Calculations on the (100) surface of ScRhCoSi2 in I-4m2 (5.8 Å film) with GGA-PBEsol yield a surface energy per unit area of 2.3 J/m^2. With TM, we obtain for the (110) surface of Fr2TlRhF6 in Fm-3m (9.8 Å film) (remark: doubtful: it includes the strain energy of another functional's geometry) a surface energy per unit area of 0.4 J/m^2. Calculations on the (11-20) BeNaSb surface in P6_3/mmc, #194 (8.3 Å film) with r2SCAN+D4 (remark: doubtful: it includes the strain energy of another functional's geometry) yield a surface energy per unit area of 0.8 J/m^2. With rev-vdW-DF2, we obtain for the (100) surface of PtPb2 in I4/mcm (13.9 Å film) (remark: doubtful: it includes the strain energy of another functional's geometry) a surface energy per unit area of 0.6 J/m^2. Calculations on the (010) ordered ZnGa1.5Al1.5 surface in Immm, #71 (9.9 Å film) with optB88-vdW (remark: doubtful: it includes the strain energy of another functional's geometry) yield a surface energy per unit area of 0.6 J/m^2. With r2SCAN+rVV10, we obtain for the (001) Ge2MgO6Sn surface in C2/c, #15 (5.4 Å film) a surface energy per unit area of 0.7 J/m^2. With HSE, we obtain for the (010) Ta5W surface in Cmmm, #65 (20.8 Å film) (remark: doubtful: it includes the strain energy of another functional's geometry) a surface energy per unit area of 2.7 J/m^2. Calculations on the (110) surface of ScAuZnIn in F-43m (9.4 Å film) with PET-OMat-S (machine-learned potential) yield a surface energy per unit area of 0.8 J/m^2.